First-principles data

MS-B86bl gives Ga₄NSbPAs (I4̄, tetragonal) an energy of mixing from Ga4NP2As and Ga4NSb2As in the I-42m structure of 15.16 meV/atom.
PET-OMat-S (machine-learned potential) predicts that Nb3V2CN4 (P3m1) (remark: without LO-TO splitting) has a highest zone-center phonon frequency of 700 cm-1.
DFT (r2SCAN) predicts that Ti₂In (Cmcm, orthorhombic) ((001) plane strained biaxially by -0.75%) has a density of states within about 0.2 eV of the Fermi level of 0.833 states/eV per atom, an energy relative to the unstrained cell of 1.635 meV/atom and a mean in-plane stress, positive in tension of -1.989 GPa.
DFT (PBEsol) gives Ta₂PtPd (Amm2, orthorhombic) (cell parameters taken from Zr₂PtPd) a density of states within about 0.2 eV of the Fermi level of 1.157 states/eV per atom, a mean Fermi velocity of 2.412 10⁵ m/s, a Drude plasma energy (mean over directions) of 3.635 eV and a resistivity times mean free path, ρλ (mean over directions) of 11.68 10⁻¹⁶ Ω m².